YPd2Sn (Fm-3m) by r²SCAN+SOC → ΔE_f -0.89 eV/atom
NaLaHf2O6 (sodium lanthanum hafnium oxide) (Imm2), antimony dopant on a hafnium site (Sb_Hf), 1 out of 8 by PBEsol (remark: doubtful) → cell spin magnetic moment 0.110 μB, maximum atom-resolved spin moment 0.022 μB
6H-SiC (P63mc), Ni substituting for Si (site 3 of 3), 1 in 24 by r2SCAN (remark: doubtful: the moment doesn't fit the electron count, so bands are partly filled on this k-mesh) → computed maximum bandgap in the neighbourhood of the Fermi energy 0.675 eV, computed HOMO-LUMO energy gap ΔE_HL 0.000 eV [experiment: undoped SiC (6H, P63mc): band gap = 3.0 eV (298 K)]
rhombohedral As2Te3, manganese dopant on an arsenic site (Mn_As), 1 out of 14 by rVV10 → cell spin magnetic moment 4 μB, maximum atom-resolved spin moment 3.686 μB
Ag7In6 intermetallic (R-3m), (10-11) facet, 9.6-Å-thick slab by r2SCAN → E_surf 0.59 J/m2
PbO (lead oxide) (P4/nmm), rhodium dopant on a lead site (Rh_Pb), 1 out of 16 by rVV10 → cell spin magnetic moment 1 μB, maximum atom-resolved spin moment 0.585 μB
NiCu3Al3 intermetallic (R3m), (11-20) facet, 4.0-Å-thick slab by r2SCAN → work function 4.53 eV
CaZnPtGe2 (calcium zinc platinum germanide) (I-4m2), (100) facet, 4.2-Å-thick slab by BEEF-vdW (remark: doubtful: it includes the strain energy of another functional's geometry) → E_surf 0.75 J/m2
Mg6AuBi2 intermetallic (P-62m), (10-10) facet, 13.2-Å-thick slab by r²SCAN+SOC → work function 3.67 eV
ordered CdSnSe0.5STe0.5 (P4mm) by LDA (remark: doubtful: it includes the strain energy of another functional's geometry) → alloy formation enthalpy from the P4mm parent compounds Cd2Sn2Se3Te and Cd2Sn2S3Te 16.96 meV atom⁻¹
As1 Cu3 Se4 (I-42m), sodium dopant on a copper site (Na_Cu) (site 2 of 2), 1 out of 15 by BEEF-vdW (remark: doubtful: it includes the strain energy of another functional's geometry) → substitution energy -0.95 eV
Ti2As (titanium arsenide) (I4/mmm), (001) facet, 14.1-Å-thick slab by BEEF-vdW → density of states within about 0.2 eV of the Fermi energy 1.053 states/eV per atom
CdSn3Se4 (R-3m) by LDA (remark: doubtful: it includes the strain energy of another functional's geometry) → ΔE_f -0.38 eV/atom
Hf5Zn3 intermetallic (P4/mmm) by PBEsol → density of states within about 0.2 eV of the Fermi energy 0.659 states/eV per atom, G_H 53.41 GPa, Hill Young's modulus E_H 139.7 GPa, elastic tensor component C11 179.5 GPa, elastic tensor component C12 75.57 GPa, elastic tensor component C13 108.8 GPa
SrMg2Au intermetallic (Cmcm) by WC → density of states within about 0.4 eV of the Fermi energy 0.537 states/eV per atom
ordered Sn0.5Ge0.25Si0.25 (10-10) (P-3m1), 14.6 Å film with H-terminated surfaces by HSE06 → work function 4.14 eV
SiN2 (Pa-3), Mo substituting for Si, 1 in 16 by PBEsol+SOC → cell spin magnetic moment 1.996 μB, maximum atom-resolved spin moment 1.628 μB, magnitude of the largest atomic orbital magnetic moment 0.024 μB
Cs2NiCl5 (cesium nickel chloride) (I4mm), (100) facet, 14.4-Å-thick slab by r2SCAN → net magnetization 0.12 Bohr magnetons per atom
CaMgAl4 intermetallic (F-43m) by PET-OMAD-S (machine-learned potential) → ΔE_f -0.16 eV/atom
Nb8Ir (I4/mmm), (110) surface, 20.5 Å film by r2SCAN → ⟨d_NN⟩ 2.785 Å, film thickness measured between the outermost atomic centers 18.27 Å, min. internuclear distance 2.733 Å
BaCa6 intermetallic (R-3), (10-10) facet, 9.5-Å-thick slab by optPBE-vdW → density of states within about 0.2 eV of the Fermi energy 1.640 states/eV per atom
TaO2I (Cmcm), sheet, 2 layers by HSE12s → CBM effective mass 0.32 m₀
Ti2MoCo6Ni3 intermetallic (R3m), neutral nickel-on-cobalt antisite defect (Ni_Co) (next to 6 Co, 1 Mo, 2 Ni and 3 Ti), 36-atom host supercell, chemical potentials taken from the elemental phases by SevenNet-0 (machine-learned potential) → formation energy -0.18 eV
TiNbMo6 intermetallic (Amm2), neutral titanium-on-molybdenum antisite defect (Ti_Mo) (site 1 of 4), 32-atom host supercell, chemical potentials taken from the elemental phases by LDA (remark: doubtful: it includes the strain energy of another functional's geometry) → formation energy -0.15 eV
Ce1 H2 O6 P2 (P-3m1), sheet, 1-layer by HISS → computed electronic band gap 4.07 eV
Fe2 O7 P2 (010) (P2_1/c), 9.8-Å-thick slab by r2SCAN → electron affinity (EA) 3.53 eV
TaW2Mo8 intermetallic (C2/m), (110) facet, 4.1-Å-thick slab by r2SCAN → density of states within about 0.2 eV of the Fermi energy 0.837 states/eV per atom
BaSrCdPBi (Cmc21), (010) surface, 17.0 Å film by PET-OMat-S (machine-learned potential) → E_surf 0.65 J/m2
ZrAuAl2 intermetallic (P4/mmm) by LDA → density of states within about 0.4 eV of the Fermi energy 0.402 states/eV per atom
Ta10Ga6C (tantalum gallium carbide) (P-31m), neutral tantalum vacancy defect (Vac_Ta) (site 2 of 3), simulation box of 34 atoms by MGGAC → density of states within about 0.4 eV of the Fermi energy 0.427 states/eV per atom
IrRhNi2 intermetallic (I-4m2), (100) facet, 3.6-Å-thick slab by PBEsol+DMFT → largest persistent d-electron local moment in the paramagnet 0.385 μB, instantaneous d-shell moment (maximum over sites) 1.288 μB, quasiparticle mass enhancement factor m*/m_b 1.617
Cd2 Mg1 S1 Te2 (Cm) by HSE06 → ΔE_f -0.82 eV/atom